First-principles data

formula & symmetry & functional & real dielectric function ε1(633 nm) & imaginary part of the dielectric function at 633 nm \\
\hline
TlAu5K3 & Imma, No. 74 & r²SCAN & -2.8 & 16 \\
Ga4Cu4La3 & Immm, No. 71 & r²SCAN & -3.9 & 9.7 \\
Pt4SrSi4 & I4/m, No. 87 & r²SCAN & 13 & 8.9 \\
Pt5B2 & C2/c, No. 15 & r²SCAN & -2.5 & 17 \\
CuEr2Ge6 & Amm2, No. 38 & r²SCAN & -5.4 & 24 \\
NiFe & Pmmn, No. 59 & r²SCAN & -5.3 & 23 \\
PtRh6Mo & P4/mmm, No. 123 & r²SCAN & -24 & 42 \\
Al3Au2Mg2 & C2/m, No. 12 & r²SCAN & -9.6 & 24 \\
Ga9Zr2Y & P4/mmm, No. 123 & r²SCAN & -3.3 & 24 \\
Pt2IrSc4 & R-3m, No. 166 & r²SCAN & -2.1 & 18 \\
Ag3Mg4 & R-3, No. 148 & r²SCAN & -20 & 28 \\
IrSc3B7 & Cmcm, No. 63 & r²SCAN & 8.1 & 14 \\
AgY6S5 & C2/m, No. 12 & r²SCAN & -10 & 11 \\
Sn2CuBa & Cmcm, No. 63 & r²SCAN & 1.1 & 15 \\
Zn3AgSr2 & Fmmm, No. 69 & r²SCAN & -13 & 8.1 \\
Al7Ga6Y4 & Im-3m, No. 229 & r²SCAN & -17 & 34 \\
CuTiSi & Pnma, No. 62 & r²SCAN & 2.5 & 18 \\
CuFe4Nb & F-43m, No. 216 & r²SCAN & 0.06 & 29 \\
VMnS4 & P2/m, No. 10 & r²SCAN+rVV10 & 8.3 & 9.9 \\
Ru4V3Si & R-3m, No. 166 & r²SCAN & 16 & 43 \\
LaZnSi & I-4m2 & r²SCAN & 4.8 & 18 \\
FeW4V5 & P4/mmm, No. 123 & r²SCAN & -2.2 & 26 \\
Cu2V & I4/mmm, No. 139 & r²SCAN & -1.0 & 19 \\
Au2Sb & Cmcm, No. 63 & r²SCAN & -27 & 22 \\